First-principles data

| crystal | space group | system | method | remark | average electron effective mass [m₀] | lab value |
|---|---|---|---|---|---|---|
| C10H4N2S2 | P-1 | biaxial ε∥ = -1%, (010) plane | rVV10 | doubtful | 1.97 | - |
| CSe2 | Pa-3 | - | optB88-vdW | doubtful | 2.12 | - |
| Zr3HfS8 | P-4m2 | - | r²SCAN | - | 0.23 | - |
| CClN | Imm2 | - | HSE06+D3 | - | 0.79 | - |
| C20H10N4O2 | P-1 | at 3 GPa | SG4 | - | 1.42 | - |
| HgCu2SiSeS2Te | Cm | under uniaxial strain of +3% in the [001] direction | r2SCAN+D3(BJ)+SOC | - | 0.14 | - |
| MgPb2Se3 | Immm | biaxial ε∥ = +2%, (001) plane | HSE06 | - | 0.20 | - |
| HRhS2 | Pmn21 | - | r2SCAN+rVV10 | - | 0.34 | - |
| Al3Ga5TeSe7 | P3m1 | at 1.5 GPa | HSE06+D3 | - | 0.48 | - |
| NbSe2Cl2 | - | sheet | HSE06 | - | 1.30 | - |
| C4Cl4S3 | P-1 | at 3 GPa | rVV10 | - | 1.38 | - |
| C8H6I4 | P-1 | at 4.5 GPa | HSE06+D3(BJ) | - | 2.09 | - |
| lead metastannate (PbSnO3) | P4/mbm | - | PBEsol | - | 0.60 | - |
| Ga2Si2O7 | C2/m | under uniaxial strain of -2.4% in the [001] direction | r²SCAN | - | 0.40 | - |
| WO3 | P-421m | - | HSE06 | doubtful | 0.37 | WO3 (P21/c): electron mass = 0.9 m_e (298 K, approximate value) |
| YLaNa2Se4 | P2/m | - | r2SCAN-L | doubtful | 0.59 | - |
| CdNaF3 | Pm-3m | - | PBEsol | - | 0.46 | - |
| PtS2Cl6 | P-1 | - | HSE06+D3(BJ) | doubtful | 0.84 | - |
| Cu2K2STe | Amm2 | - | HSE06 | - | 0.39 | - |
| MgRb2F2I2 | I4/mmm | - | r²SCAN | - | 0.40 | - |
| Zn3MgS3Te | P3m1 | under +6.75% shear between [0001] and [1-100] | PBEsol | - | 0.16 | - |
| Mo2CdCaO8 | I-4 | at the lattice parameters of SrCaMo2O8 | vdW-DF-C09 | - | 0.99 | - |
| ST12 germanium | - | - | GFN1-xTB (tight binding) | - | 0.10 | Ge (Fd-3m): electron mass = 0.08 m_e (smallest effective mass) |
| C4H6 | C2/m | biaxial ε∥ = -2.25%, (001) plane | r²SCAN | doubtful | 0.66 | - |